Relaxed structures from a DFT study of N substituting for O at the (011) twin boundary in monoclinic HfO2

They can include metastable forms and reference structures, such as a clean host or a free molecule. Learned potentials proposed many of the starting structures, and made any amorphous part.

A periodic cell (Hf108NO215, charge -1), relaxed in r2SCAN:
324
Lattice="9.3556 -7.3571 0 5.9847 7.3571 0 -0.0218 0.1695 32.8333" pbc="T T T"
O 9.647 -6.721 0.22
O 5.404 0.636 0.221
O 10.517 0.634 0.216
O 5.943 -1.957 1.108
O 11.057 -1.957 1.109
O 6.814 5.399 1.107
O 3.03 0.937 1.44
O 8.144 0.937 1.433
O 13.257 0.939 1.432
Hf 9.008 -5.004 1.495
O 8.321 -2.895 1.457
Hf 4.763 2.351 1.496
Hf 9.88 2.35 1.491
O 4.079 4.462 1.456
O 9.191 4.462 1.456
Hf 4.32 -0.876 1.671
Hf 9.433 -0.876 1.665
Hf 14.548 -0.873 1.665
O 10.752 -4.429 2.302
O 6.507 2.926 2.307
O 11.62 2.927 2.306
O 9.549 -6.737 2.693
O 5.31 0.618 2.693
O 10.424 0.617 2.688
Hf 6.775 -2.787 2.975
Hf 11.891 -2.785 2.974
Hf 7.648 4.568 2.972
O 2.698 -0.866 3.21
O 7.815 -0.866 3.203
O 12.93 -0.863 3.2
O 7.911 -4.652 3.364
Hf 2.056 1.172 3.377
Hf 7.175 1.165 3.362
Hf 12.289 1.167 3.361
O 3.671 2.709 3.367
O 8.787 2.702 3.361
O 4.997 -1.91 3.467
O 10.111 -1.908 3.472
O 5.872 5.452 3.468
O 10.341 -5.403 4.907
O 6.104 1.933 4.911
O 11.209 1.928 4.911
O 7.413 -2.734 4.992
O 12.525 -2.723 4.99
O 8.276 4.61 4.986
Hf 3.889 -1.236 5.077
Hf 9.011 -1.238 5.074
Hf 14.134 -1.233 5.074
O 3.24 0.801 5.159
O 8.348 0.797 5.152
O 13.458 0.801 5.152
Hf 8.561 -4.599 5.435
Hf 4.311 2.761 5.431
Hf 9.423 2.759 5.428
O 4.589 -3.011 6.024
O 9.694 -2.997 6.045
O 5.643 -0.648 5.961
O 10.754 -0.644 5.968
O 5.456 4.354 6.026
O 6.507 6.706 5.987
Hf 1.683 0.923 6.716
Hf 6.773 0.927 6.67
Hf 11.892 0.928 6.67
O 6.974 -4.49 6.919
Hf 6.342 -2.444 6.939
Hf 11.466 -2.446 6.936
O 2.751 2.881 6.891
O 7.859 2.862 6.913
Hf 7.216 4.908 6.938
O 2.818 -1.013 7.003
O 7.916 -0.961 7.038
O 13.031 -0.961 7.039
O 9.242 -5.543 7.219
O 5.029 1.823 7.22
O 10.128 1.812 7.224
O 5.209 -1.803 8.499
O 10.32 -1.801 8.506
O 6.065 5.53 8.511
N 2.308 0.946 8.708
O 7.43 0.967 8.691
O 12.524 0.963 8.693
Hf 8.117 -4.906 8.805
O 7.483 -2.857 8.815
O 12.578 -2.864 8.81
Hf 3.838 2.41 8.797
Hf 8.987 2.455 8.804
O 8.337 4.49 8.816
Hf 3.408 -0.892 9.061
Hf 8.561 -0.919 9.068
Hf 13.67 -0.927 9.07
O 9.861 -4.332 9.705
O 5.643 2.993 9.721
O 10.755 3.009 9.692
O 8.807 -6.708 9.768
O 4.63 0.624 9.769
O 9.7 0.655 9.764
Hf 11.026 -2.761 10.305
Hf 5.902 -2.741 10.297
Hf 6.776 4.583 10.31
O 1.856 -0.843 10.612
O 7.001 -0.797 10.582
O 12.1 -0.795 10.582
Hf 1.256 1.214 10.587
O 7.049 -4.618 10.736
Hf 6.322 1.245 10.669
Hf 11.44 1.244 10.665
O 7.948 2.736 10.743
O 4.125 -1.926 10.825
O 9.245 -1.917 10.823
O 2.823 2.767 10.754
O 4.985 5.421 10.822
O 9.471 -5.449 12.263
O 5.227 1.907 12.278
O 10.34 1.911 12.266
O 6.556 -2.702 12.365
O 11.658 -2.696 12.377
Hf 3.047 -1.175 12.375
Hf 8.163 -1.164 12.374
Hf 13.271 -1.167 12.374
O 7.415 4.632 12.384
O 2.421 0.862 12.509
O 7.525 0.867 12.538
O 12.636 0.867 12.528
Hf 7.708 -4.575 12.752
Hf 3.441 2.786 12.761
Hf 8.558 2.783 12.77
O 4.916 -0.621 13.049
O 5.777 6.73 13.045
O 10.026 -0.612 13.052
O 8.83 -2.922 13.431
O 4.579 4.429 13.434
O 9.699 4.428 13.438
Hf 0.786 0.883 14.034
Hf 5.9 0.874 14.075
Hf 11.021 0.881 14.072
Hf 5.466 -2.356 14.234
Hf 10.573 -2.349 14.241
Hf 6.323 5.003 14.245
O 6.15 -4.463 14.277
O 11.26 -4.464 14.278
O 2.072 -0.931 14.297
O 7.193 -0.937 14.304
O 12.304 -0.932 14.303
O 7.014 2.888 14.292
O 8.525 -5.4 14.628
O 4.278 1.952 14.635
O 9.397 1.959 14.633
O 4.816 -0.644 15.523
O 9.932 -0.639 15.526
O 5.685 6.716 15.521
Hf 7.398 -4.61 16.056
O 6.565 -2.698 16.054
O 11.68 -2.699 16.055
Hf 2.934 -1.056 16.112
Hf 8.052 -1.059 16.12
Hf 13.167 -1.059 16.118
Hf 3.151 2.743 16.06
Hf 8.268 2.749 16.063
O 7.437 4.662 16.054
O 1.943 0.942 16.171
O 7.053 0.941 16.17
O 12.164 0.946 16.164
O 3.928 -2.935 16.335
O 9.048 -2.934 16.327
O 4.807 4.423 16.327
O 8.53 -5.435 17.541
O 4.29 1.924 17.544
O 9.401 1.921 17.545
Hf 5.352 -2.55 17.807
Hf 10.468 -2.549 17.808
Hf 6.226 4.808 17.808
O 6.909 -1.05 17.894
O 1.796 -1.049 17.893
O 12.022 -1.047 17.894
O 6.141 -4.511 17.951
O 11.254 -4.51 17.953
Hf 0.811 0.858 18.047
O 7.014 2.848 17.951
Hf 5.923 0.856 18.052
Hf 11.037 0.858 18.051
O 4.428 -0.721 18.301
O 9.539 -0.722 18.297
O 14.652 -0.721 18.295
O 8.912 -3.107 19.063
O 9.784 4.25 19.068
O 4.669 4.251 19.063
Hf 7.689 -4.67 19.4
Hf 3.447 2.687 19.401
Hf 8.561 2.686 19.402
O 2.333 0.791 19.612
O 7.446 0.79 19.613
O 12.56 0.791 19.613
Hf 2.963 -1.261 19.717
Hf 8.076 -1.262 19.716
Hf 13.19 -1.261 19.716
O 6.521 -2.705 19.827
O 11.634 -2.703 19.826
O 7.391 4.653 19.826
O 9.32 -5.833 19.92
O 5.078 1.525 19.922
O 10.191 1.523 19.921
O 4.261 -1.6 21.25
O 9.374 -1.601 21.249
O 5.132 5.756 21.249
O 7.016 -4.673 21.419
O 2.774 2.685 21.419
O 7.887 2.685 21.419
Hf 1.2 1.233 21.499
Hf 6.314 1.232 21.501
Hf 11.428 1.233 21.501
O 1.876 -0.782 21.612
O 6.99 -0.782 21.613
O 12.103 -0.782 21.613
Hf 5.875 -2.741 21.825
Hf 10.989 -2.741 21.825
Hf 6.747 4.617 21.825
O 9.75 -4.29 22.23
O 5.508 3.067 22.232
O 10.621 3.067 22.231
O 8.918 -6.663 22.63
O 4.676 0.694 22.631
O 9.789 0.694 22.631
Hf 3.445 -0.852 23.067
Hf 8.558 -0.852 23.067
Hf 13.672 -0.852 23.067
O 7.449 -2.813 23.287
O 12.562 -2.812 23.287
O 8.32 4.545 23.287
Hf 8.115 -4.839 23.369
Hf 3.873 2.518 23.37
Hf 8.987 2.518 23.37
O 2.313 1.06 23.482
O 7.427 1.061 23.482
O 12.54 1.06 23.482
O 5.082 -1.956 23.652
O 10.196 -1.956 23.652
O 5.954 5.401 23.652
O 9.362 -5.232 24.923
O 5.12 2.125 24.924
O 10.233 2.126 24.924
O 2.776 -0.892 25.094
O 7.89 -0.892 25.093
O 13.003 -0.892 25.093
Hf 6.329 -2.349 25.201
Hf 11.443 -2.349 25.201
Hf 7.201 5.008 25.201
O 6.995 -4.376 25.288
O 2.753 2.982 25.288
O 7.867 2.982 25.288
Hf 1.644 1.022 25.505
Hf 6.758 1.021 25.506
Hf 11.871 1.022 25.505
O 5.527 -0.525 25.944
O 10.641 -0.525 25.944
O 6.399 6.832 25.944
O 4.696 -2.898 26.345
O 9.809 -2.898 26.345
O 5.567 4.459 26.344
Hf 8.569 -4.447 26.747
Hf 4.327 2.91 26.747
Hf 9.441 2.91 26.747
O 3.212 0.952 26.962
O 8.326 0.952 26.962
O 13.439 0.952 26.962
Hf 3.888 -1.063 27.07
Hf 9.001 -1.063 27.07
Hf 14.115 -1.064 27.07
O 7.429 -2.517 27.156
O 12.543 -2.517 27.156
O 8.3 4.84 27.156
O 10.183 -5.587 27.326
O 5.941 1.769 27.327
O 11.055 1.77 27.327
O 7.925 -4.484 28.749
O 5.125 -1.353 28.654
O 10.238 -1.353 28.654
O 3.683 2.872 28.749
O 8.796 2.872 28.749
O 5.995 6.003 28.653
Hf 2.126 1.43 28.855
Hf 7.24 1.43 28.855
Hf 12.354 1.43 28.855
O 2.755 -0.622 28.961
O 7.868 -0.622 28.961
O 12.982 -0.622 28.961
Hf 6.756 -2.517 29.17
Hf 11.869 -2.517 29.17
Hf 7.627 4.84 29.17
O 5.535 -4.082 29.513
O 10.648 -4.081 29.512
O 6.406 3.275 29.512
O 0.665 0.89 30.28
O 5.781 0.89 30.285
O 10.894 0.891 30.282
Hf 4.278 -0.69 30.521
Hf 9.393 -0.69 30.521
Hf 14.506 -0.689 30.52
O 8.304 -2.675 30.621
O 4.061 4.681 30.622
O 9.175 4.682 30.621
O 3.294 1.215 30.68
O 8.408 1.214 30.678
O 13.522 1.215 30.679
Hf 9.088 -4.638 30.761
Hf 4.845 2.719 30.761
Hf 9.958 2.719 30.761
O 5.913 -1.754 31.031
O 11.027 -1.754 31.032
O 6.784 5.603 31.03
O 10.504 -4.257 32.249
O 6.261 3.1 32.249
O 11.373 3.099 32.252
O 3.149 -0.775 32.409
O 8.263 -0.776 32.409
O 13.377 -0.775 32.408
Hf 7.258 1.228 32.45
Hf 12.374 1.228 32.45
O 7.874 -4.49 32.513
Hf 7.048 -2.576 32.512
Hf 12.162 -2.577 32.512
Hf 2.149 1.227 32.456
O 3.632 2.865 32.515
O 8.744 2.866 32.513
Hf 7.919 4.78 32.511

A periodic cell (Hf108NO215, charge -1), relaxed in r2SCAN:
324
Lattice="9.3556 -7.3571 0 5.9847 7.3571 0 -0.0218 0.1695 32.8333" pbc="T T T"
O 9.642 -6.736 0.23
O 5.4 0.622 0.231
O 10.513 0.621 0.23
O 5.944 -1.961 1.117
O 11.058 -1.961 1.117
O 6.816 5.396 1.116
O 3.026 0.942 1.435
O 8.14 0.942 1.434
O 13.253 0.942 1.434
Hf 9.012 -5.008 1.482
O 8.322 -2.899 1.459
Hf 4.769 2.35 1.482
Hf 9.883 2.349 1.482
O 4.08 4.458 1.459
O 9.193 4.458 1.459
Hf 4.321 -0.873 1.664
Hf 9.435 -0.873 1.664
Hf 14.548 -0.873 1.664
O 10.744 -4.429 2.319
O 6.502 2.928 2.319
O 11.616 2.929 2.319
O 9.549 -6.736 2.696
O 5.307 0.621 2.696
O 10.42 0.621 2.696
Hf 6.777 -2.79 2.974
Hf 11.89 -2.79 2.974
Hf 7.648 4.567 2.974
O 2.701 -0.865 3.207
O 7.815 -0.865 3.206
O 12.929 -0.865 3.206
O 7.913 -4.651 3.37
Hf 2.06 1.168 3.362
Hf 7.173 1.168 3.362
Hf 12.287 1.168 3.361
O 3.67 2.706 3.37
O 8.784 2.706 3.37
O 5 -1.906 3.476
O 10.113 -1.906 3.476
O 5.871 5.451 3.475
O 10.341 -5.425 4.919
O 6.098 1.931 4.918
O 11.213 1.932 4.918
O 7.41 -2.734 4.997
O 12.523 -2.734 4.998
O 8.281 4.623 4.997
Hf 3.897 -1.239 5.072
Hf 9.011 -1.239 5.073
Hf 14.125 -1.239 5.072
O 3.232 0.798 5.157
O 8.345 0.798 5.157
O 13.459 0.798 5.156
Hf 8.552 -4.599 5.432
Hf 4.31 2.758 5.433
Hf 9.424 2.758 5.432
O 4.583 -3.005 6.038
O 9.696 -3.005 6.039
O 5.639 -0.649 5.973
O 10.753 -0.648 5.973
O 5.455 4.352 6.037
O 6.512 6.708 5.971
Hf 1.663 0.923 6.676
Hf 6.775 0.923 6.675
Hf 11.89 0.925 6.674
O 6.986 -4.492 6.918
Hf 6.348 -2.448 6.943
Hf 11.461 -2.448 6.943
O 2.742 2.864 6.918
O 7.856 2.863 6.918
Hf 7.22 4.909 6.941
O 2.802 -0.968 7.039
O 7.916 -0.968 7.04
O 13.029 -0.967 7.038
O 9.255 -5.549 7.225
O 5.014 1.811 7.226
O 10.129 1.811 7.225
O 5.208 -1.808 8.506
O 10.321 -1.806 8.507
O 6.08 5.551 8.502
O 2.31 0.961 8.689
O 7.423 0.96 8.688
O 12.537 0.965 8.687
Hf 8.12 -4.907 8.815
O 7.479 -2.862 8.819
O 12.591 -2.863 8.816
Hf 3.871 2.448 8.814
Hf 8.989 2.448 8.813
O 8.35 4.493 8.818
Hf 3.447 -0.92 9.075
Hf 8.562 -0.921 9.076
Hf 13.676 -0.919 9.073
O 9.887 -4.35 9.693
O 5.64 3.003 9.697
O 10.753 3.007 9.698
O 8.826 -6.706 9.762
O 4.586 0.649 9.758
O 9.702 0.649 9.756
Hf 5.915 -2.756 10.323
Hf 11.03 -2.754 10.321
Hf 6.784 4.598 10.317
O 1.876 -0.797 10.577
O 6.99 -0.797 10.581
O 12.108 -0.791 10.577
O 7.053 -4.627 10.735
Hf 1.205 1.242 10.699
Hf 6.324 1.238 10.683
Hf 11.44 1.241 10.683
O 2.813 2.729 10.736
O 7.927 2.719 10.729
O 4.128 -1.923 10.813
O 9.238 -1.926 10.818
O 4.992 5.425 10.804
O 9.46 -5.428 12.25
O 5.223 1.898 12.26
O 10.331 1.898 12.257
O 7.421 4.632 12.348
O 6.551 -2.709 12.367
O 11.668 -2.699 12.356
Hf 3.04 -1.173 12.384
Hf 8.16 -1.17 12.395
Hf 13.293 -1.16 12.387
O 2.408 0.862 12.538
O 7.516 0.862 12.536
O 12.632 0.869 12.536
Hf 7.691 -4.559 12.78
Hf 3.448 2.799 12.776
Hf 8.555 2.789 12.772
O 5.798 6.736 13.02
O 4.9 -0.626 13.067
O 10.024 -0.62 13.05
O 8.834 -2.92 13.425
O 4.597 4.43 13.399
O 9.71 4.413 13.397
Hf 0.801 0.87 14.125
Hf 5.896 0.876 14.093
Hf 11.019 0.872 14.086
O 11.248 -4.437 14.242
O 6.132 -4.457 14.288
Hf 5.424 -2.348 14.298
Hf 10.573 -2.35 14.271
O 2.074 -0.991 14.277
O 7.188 -0.943 14.311
O 12.306 -0.95 14.306
O 7.022 2.907 14.293
Hf 6.311 5.013 14.284
O 8.512 -5.385 14.616
O 4.284 1.977 14.618
O 9.391 1.957 14.618
O 4.826 -0.611 15.538
O 9.947 -0.613 15.519
O 5.664 6.75 15.453
Hf 7.392 -4.622 16.064
O 6.615 -2.694 16.068
O 11.716 -2.722 16.074
Hf 13.184 -1.078 16.134
Hf 2.904 -0.974 16.123
Hf 8.066 -1.047 16.129
N 1.894 0.925 16.142
Hf 3.064 2.643 16.057
Hf 8.291 2.768 16.059
O 7.485 4.682 16.076
O 4.008 -2.941 16.25
O 7.064 0.952 16.16
O 12.164 0.95 16.159
O 9.102 -2.911 16.287
O 4.903 4.486 16.269
O 9.409 1.934 17.542
O 4.312 1.964 17.541
O 8.525 -5.417 17.55
Hf 5.347 -2.541 17.783
Hf 10.483 -2.545 17.806
Hf 6.239 4.804 17.809
O 1.789 -1.073 17.933
O 6.906 -1.038 17.893
O 12.014 -1.037 17.896
O 6.133 -4.506 17.954
O 11.249 -4.497 17.998
Hf 0.837 0.864 18.004
Hf 5.925 0.871 18.044
Hf 11.042 0.869 18.049
O 7.026 2.847 17.95
O 14.628 -0.719 18.234
O 4.423 -0.709 18.292
O 9.53 -0.713 18.276
O 8.912 -3.093 19.049
O 9.777 4.259 19.034
O 4.676 4.266 19.058
Hf 7.7 -4.665 19.397
Hf 3.456 2.698 19.4
Hf 8.564 2.693 19.405
O 2.345 0.798 19.613
O 7.452 0.798 19.614
O 12.561 0.799 19.614
Hf 2.965 -1.252 19.715
Hf 8.078 -1.256 19.709
Hf 13.204 -1.247 19.707
O 6.528 -2.699 19.832
O 11.65 -2.683 19.837
O 9.31 -5.825 19.941
O 5.086 1.53 19.922
O 10.193 1.528 19.924
O 7.407 4.638 19.851
O 9.377 -1.597 21.25
O 5.141 5.766 21.249
O 4.263 -1.607 21.254
O 7.02 -4.668 21.428
O 2.779 2.693 21.423
O 7.897 2.678 21.433
Hf 1.201 1.241 21.486
Hf 6.32 1.236 21.497
Hf 11.434 1.239 21.499
O 1.88 -0.776 21.618
O 6.994 -0.777 21.616
O 12.112 -0.771 21.62
Hf 5.884 -2.737 21.823
Hf 10.998 -2.731 21.824
Hf 6.754 4.62 21.83
O 9.76 -4.281 22.242
O 5.513 3.071 22.234
O 10.626 3.072 22.237
O 8.928 -6.658 22.643
O 4.681 0.698 22.632
O 9.797 0.698 22.636
Hf 3.45 -0.847 23.065
Hf 8.564 -0.847 23.065
Hf 13.679 -0.843 23.066
O 7.455 -2.807 23.294
O 12.568 -2.807 23.294
O 8.324 4.548 23.295
Hf 8.124 -4.834 23.368
Hf 3.876 2.522 23.367
Hf 8.992 2.52 23.369
O 2.323 1.063 23.493
O 7.432 1.06 23.492
O 12.547 1.065 23.492
O 5.088 -1.95 23.659
O 10.203 -1.946 23.657
O 5.956 5.405 23.661
O 9.366 -5.228 24.934
O 5.123 2.128 24.93
O 10.238 2.128 24.933
O 2.783 -0.892 25.102
O 7.897 -0.89 25.103
O 13.011 -0.889 25.102
Hf 6.335 -2.345 25.199
Hf 11.449 -2.344 25.199
Hf 7.206 5.011 25.2
O 7 -4.371 25.296
O 2.757 2.986 25.295
O 7.87 2.984 25.296
Hf 1.651 1.026 25.505
Hf 6.764 1.026 25.507
Hf 11.879 1.027 25.507
O 5.535 -0.522 25.953
O 10.649 -0.521 25.954
O 6.407 6.836 25.953
O 4.703 -2.895 26.353
O 9.817 -2.894 26.352
O 5.575 4.462 26.354
Hf 8.576 -4.443 26.748
Hf 4.332 2.914 26.747
Hf 9.446 2.914 26.748
O 3.217 0.955 26.97
O 8.33 0.955 26.971
O 13.444 0.956 26.971
Hf 3.893 -1.061 27.068
Hf 9.007 -1.06 27.068
Hf 14.12 -1.06 27.069
O 7.436 -2.517 27.165
O 12.549 -2.516 27.164
O 8.307 4.84 27.164
O 10.188 -5.583 27.339
O 5.945 1.773 27.338
O 11.059 1.774 27.339
O 5.129 -1.349 28.663
O 10.243 -1.349 28.663
O 6.001 6.009 28.663
O 7.932 -4.484 28.759
O 3.689 2.873 28.758
O 8.803 2.873 28.758
Hf 2.132 1.431 28.857
Hf 7.245 1.431 28.857
Hf 12.359 1.431 28.858
O 2.758 -0.621 28.967
O 7.871 -0.621 28.967
O 12.985 -0.621 28.967
Hf 6.761 -2.514 29.171
Hf 11.875 -2.514 29.171
Hf 7.632 4.843 29.171
O 5.544 -4.082 29.531
O 10.658 -4.082 29.531
O 6.415 3.275 29.53
O 0.683 0.892 30.308
O 5.796 0.892 30.308
O 10.91 0.892 30.308
Hf 4.283 -0.691 30.522
Hf 9.397 -0.691 30.523
Hf 14.511 -0.691 30.523
O 8.308 -2.67 30.628
O 4.065 4.687 30.627
O 9.179 4.687 30.627
O 3.305 1.21 30.682
O 8.418 1.21 30.683
O 13.532 1.21 30.683
Hf 9.085 -4.636 30.76
Hf 4.843 2.721 30.76
Hf 9.956 2.721 30.76
O 5.913 -1.758 31.041
O 11.027 -1.758 31.041
O 6.785 5.599 31.041
O 10.479 -4.265 32.281
O 6.238 3.092 32.28
O 11.351 3.092 32.281
O 3.149 -0.776 32.418
O 8.262 -0.776 32.419
O 13.375 -0.776 32.419
Hf 2.14 1.225 32.444
Hf 7.253 1.225 32.445
Hf 12.366 1.225 32.444
O 7.859 -4.492 32.508
Hf 7.051 -2.573 32.515
Hf 12.164 -2.573 32.515
O 3.617 2.865 32.508
O 8.731 2.865 32.508
Hf 7.923 4.784 32.515
